Calculated properties

[PBEsol on rescaled r²SCAN geometries] AsTa (I41md), unsupported 1.17-nm-thick nanosheet with (001) faces, made, 8 atomic layers, unlike faces with the top one Ta-terminated, with 8.4 H atoms/nm² adsorbed in an ordered layer on the top face, 300 K, current along the less conductive in-plane <100> axis (remark: not checked against measurements; for the clean film: a lower magnetic state may have been missed): ballistic conductance relative to the clean film along the same crystal direction = 0.823
[r2SCAN meta-GGA] PTa (I41md), unsupported 1.14-nm-thick nanosheet with (001) faces, made, 8 atomic layers, unlike faces with the top one Ta-terminated, with 9 N atoms/nm² adsorbed in an ordered layer on the top face, 300 K, current along the more conductive in-plane <100> axis (remark: not checked against measurements; for the clean film: magnetic here, unlike the bulk, perhaps spuriously; for the clean film: functionals differ widely on its moments): ballistic conductance relative to the clean film along the same crystal direction = 1.20